gaseous PdMe(PMe3), name: methyl(trimethylphosphine)palladium by ωB97M-V//ωB97X-D3(BJ) (remark: not checked against measurements) → adiabatic ionisation potential (AIP) 5.87 eV